Q: What does DFT (PBEsol) give for Pb2MgN6C6O6 (space group R-3) (on the lattice of Ba2MgN6C6O6) (remark: without LO-TO splitting)?
A: The highest phonon wavenumber at q = 0 (without LO–TO splitting) is 1507 cm⁻¹.

Task: estimate the DFT (PBEsol) result for MgZnTe2 (space group Pmc21) (remark: without LO-TO splitting).
Answer: highest phonon wavenumber at q = 0 (without LO–TO splitting) 258 cm⁻¹

Q: What does DFT (PBEsol) give for CuHfIr (space group Cmcm) ((010)-plane biaxial strain: -0.75%) (remark: without LO-TO splitting)?
A: The highest phonon wavenumber at q = 0 (without LO–TO splitting) is 250 cm⁻¹.

Task: estimate the DFT (r2SCAN) result for S<sub>2</sub>SeSr<sub>2</sub> (space group C2/m) (remark: without LO-TO splitting).
Answer: highest phonon wavenumber at q = 0 (without LO–TO splitting) 257 cm⁻¹

Q: What does DFT (PBEsol) give for ordered Sc<sub>2</sub>Al<sub>0.5</sub>Ga<sub>0.5</sub>N (space group P-6m2) (remark: without LO-TO splitting)?
A: The highest phonon wavenumber at q = 0 (without LO–TO splitting) is 474 cm⁻¹.

Q: What does AM05 give for N<sub>6</sub>Sr (space group Fddd) (at 2.5 gigapascals) (remark: without LO-TO splitting)?
A: The highest phonon wavenumber at q = 0 (without LO–TO splitting) is 2161 cm⁻¹.

Q: What does SevenNet-l3i5 (machine-learned potential) give for HfPdCuGe2 (space group I-4m2) (remark: without LO-TO splitting)?
A: The highest phonon wavenumber at q = 0 (without LO–TO splitting) is 325 cm⁻¹.

Task: estimate the GFN1-xTB (tight binding) result for HgPb<sub>3</sub>Se<sub>3</sub>Te (space group R3m) (at 8 gigapascals) (remark: without LO-TO splitting).
Answer: highest phonon wavenumber at q = 0 (without LO–TO splitting) 169 cm⁻¹